DFT results

Formula; Space group; Theory; Volume per atom [A^3/atom]
V4CN3; Pm-3m; DFT-PBE; 8.8